DFT results

[DFT (r2SCAN)] KTlZn2(BO3)2 in P-1: fraction of the Wulff shape covered by the predominant {hkl} family = 75 %, flatness of the crystal's equilibrium form = 4.88, elongation of the Wulff polyhedron = 1.4, formation energy at a particle size of 5 nm = -1.934 eV/atom
[DFT (r2SCAN)] BaSc2O in Pm: volume per atom = 28.2 A^3/atom
[DFT (r2SCAN)] Hf3Al3C in Fd-3m: net spin moment = 0.00 μB per atom
[DFT (r2SCAN)] Sc4Ru4Ga in I4mm: formation energy = -0.62 eV/atom